Calculated properties

- gaseous YCp2H, name: bis(cyclopentadienyl)hydridoyttrium: ωB97M-V//ωB97X-D3(BJ) (remark: not checked against measurements) VIE 8.48 eV, adiabatic ionisation energy to the rearranged cation 7.07 eV, adiabatic electron affinity (EA_a) 0.15 eV, vertical electron detachment energy of the anion 0.26 eV
- gaseous NbCl5(NMe3), name: pentachloro(trimethylamine)niobium: ωB97M-V//ωB97X-D3(BJ) (remark: not checked against measurements) VIE 10.50 eV, AIE (cation is a loosely bound fragment complex) 8.28 eV, vertical electron affinity 2.74 eV, adiabatic electron affinity (EA_a) 3.16 eV
- gaseous SiF2(NHtBu), name: (tert-butylamido)difluorosilicon: CCSD(T)//ωB97X-D3(BJ) (remark: not checked against measurements) VIE 8.23 eV, adiabatic ionization potential 7.00 eV, vertical electron affinity 0.90 eV, adiabatic electron affinity (EA_a) 1.77 eV, vertical electron detachment energy of the anion 2.62 eV
- gaseous PCl2(hmds), name: (bis(trimethylsilyl)amino)dichlorophosphine: B2GP-PLYP-D3(BJ)//ωB97X-D3(BJ) (remark: not checked against measurements) VIE 8.99 eV, adiabatic ionization potential 8.09 eV, adiabatic electron affinity (EA_a) 1.15 eV, vertical electron detachment energy of the anion 3.37 eV
- gaseous Mg(NH2)(OtBu), name: amido(tert-butoxo)magnesium: CCSD(T)//ωB97X-D3(BJ) (remark: not checked against measurements) VIE 8.89 eV, adiabatic ionisation energy to the rearranged cation 8.63 eV, adiabatic electron affinity (EA_a) 0.32 eV, vertical electron detachment energy of the anion 1.10 eV
- gaseous V(NtBu)Br3, name: tribromo(tert-butylimido)vanadium: r2SCAN-D4//ωB97X-D3(BJ) (remark: not checked against measurements; the double hybrid and the other functionals disagree) VIE 9.18 eV, vertical electron affinity 2.02 eV, adiabatic electron affinity (EA_a) 2.57 eV, vertical electron detachment energy of the anion 2.90 eV
- gaseous Y(NH2)(NMe2)2, name: amidobis(dimethylamido)yttrium: B2GP-PLYP-D3(BJ)//ωB97X-D3(BJ) (remark: not checked against measurements) VIE 7.53 eV, adiabatic ionization potential 6.98 eV, adiabatic electron affinity (EA_a) 0.34 eV, vertical electron detachment energy of the anion 0.60 eV
- gaseous La(OAc)3, name: tris(acetato)lanthanum: r2SCAN-D4//ωB97X-D3(BJ) (remark: not checked against measurements; this method's vertical and adiabatic electronic energies are in an impossible order, so at least one is poor) VIE 9.08 eV, adiabatic ionisation energy to the rearranged cation 9.15 eV
- gaseous Ti(OMe)3(OSiMe3), name: trimethoxo(trimethylsiloxo)titanium: PBE0-D3(BJ)//ωB97X-D3(BJ) (remark: not checked against measurements) VIE 9.09 eV, adiabatic ionization potential 8.55 eV, adiabatic electron affinity (EA_a) 0.45 eV, vertical electron detachment energy of the anion 1.35 eV
- gaseous Ni(OH)(dmap), name: (1-dimethylamino-2-propoxo)(hydroxo)nickel: r2SCAN-D4//ωB97X-D3(BJ) (remark: not checked against measurements) VIE 7.76 eV, adiabatic ionization potential 7.36 eV, vertical electron affinity 0.26 eV, adiabatic electron affinity (EA_a) 0.45 eV, vertical electron detachment energy of the anion 0.96 eV
- gaseous Si(NEtMe)(OMe)2, name: (ethylmethylamido)dimethoxosilicon: CCSD(T)//ωB97X-D3(BJ) (remark: not checked against measurements) VIE 7.01 eV, adiabatic ionization potential 5.53 eV, vertical electron affinity 0.44 eV, adiabatic electron affinity (EA_a) 1.31 eV, vertical electron detachment energy of the anion 2.15 eV
- gaseous Y(NEtMe)2(OH), name: bis(ethylmethylamido)(hydroxo)yttrium: r2SCAN-D4//ωB97X-D3(BJ) (remark: not checked against measurements) VIE 6.69 eV, adiabatic ionisation energy to the rearranged cation 6.41 eV, vertical electron affinity 0.29 eV, adiabatic electron affinity (EA_a) 0.49 eV, vertical electron detachment energy of the anion 0.74 eV
- gaseous Ru(CO)(PMe3), name: carbonyl(trimethylphosphine)ruthenium: CCSD(T)//ωB97X-D3(BJ) (remark: not checked against measurements; a ground state's spin is unsure) VIE 6.29 eV, adiabatic ionization potential 6.12 eV, vertical electron affinity 0.41 eV
- gaseous HfCl3(O2CH), name: trichloro(formato)hafnium: CCSD(T)//ωB97X-D3(BJ) (remark: not checked against measurements) VIE 11.62 eV, adiabatic ionization potential 10.71 eV, vertical electron affinity 0.48 eV, adiabatic electron affinity (EA_a) 1.02 eV, vertical electron detachment energy of the anion 2.48 eV
- gaseous Pt(CO)3(NMe3), name: tricarbonyl(trimethylamine)platinum: ωB97M-V//ωB97X-D3(BJ) (remark: not checked against measurements) VIE 7.95 eV, adiabatic ionization potential 7.19 eV, AEA (anion consists of loosely bound fragments) 0.94 eV, negative-ion vertical detachment energy (ion made up of loosely held fragments) 1.38 eV
- gaseous Ag(Me-amd), name: (N,N'-dimethylacetamidinato)silver: CCSD(T)//ωB97X-D3(BJ) (remark: not checked against measurements) VIE 6.88 eV, adiabatic ionization potential 6.71 eV, vertical electron affinity 0.59 eV, adiabatic electron affinity (rearranged anion) 0.98 eV, VDE (rearranged anion) 1.64 eV